Formula; Space group; Theory; Result; experimental value
rhombohedral Y2O3; R-3c; r2SCAN; "D_calc 5.15 g/cm³; decomposition energy ΔE_d (compound minus competing phases) 50 meV per atom; cohesive energy of the solid 7.17 eV atom⁻¹"; "Y2O3 (bixbyite, Ia-3): density 5.04 g/cm³; Y2O3 (cubic, Ia-3): cohesive energy 7.2726 eV per atom (0 K)"
Y2InH2; I4/mmm; r2SCAN; "D_calc 5.59 g/cm³; decomposition energy ΔE_d (compound minus competing phases) -39 meV per atom; cohesive energy of the solid 3.83 eV atom⁻¹; electronic DOS g(E_F) 0.24 per eV per atom"; -
Ta3NTe3; P63/m; r2SCAN; "D_calc 10.69 g/cm³; decomposition energy ΔE_d (compound minus competing phases) 364 meV per atom; cohesive energy of the solid 5.39 eV atom⁻¹; electronic DOS g(E_F) 0.29 per eV per atom"; -
LiBaP; P63/mmc; r2SCAN; "D_calc 3.78 g/cm³; decomposition energy ΔE_d (compound minus competing phases) -40 meV per atom; cohesive energy of the solid 3.44 eV atom⁻¹"; -
monoclinic HgTiO3; C2/m; r2SCAN; "D_calc 7.11 g/cm³; decomposition energy ΔE_d (compound minus competing phases) 19 meV per atom; cohesive energy of the solid 4.87 eV atom⁻¹"; -
cubic Rb2KTlF6; Fm-3m; r2SCAN; "D_calc 4.40 g/cm³; decomposition energy ΔE_d (compound minus competing phases) 26 meV per atom; cohesive energy of the solid 3.61 eV atom⁻¹"; -
monoclinic CsZnSb2; P21/c; r2SCAN; "D_calc 4.71 g/cm³; decomposition energy ΔE_d (compound minus competing phases) 51 meV per atom; cohesive energy of the solid 2.16 eV atom⁻¹"; -
GeS2; I-42d; r2SCAN; "D_calc 3.12 g/cm³; decomposition energy ΔE_d (compound minus competing phases) 7 meV per atom; cohesive energy of the solid 3.66 eV atom⁻¹"; "GeS2 (orthorhombic, Fdd2): density 2.94 g/cm³ (287 K); GeS2 (phase not stated): cohesive energy 3.63 eV per atom (heats of formation)"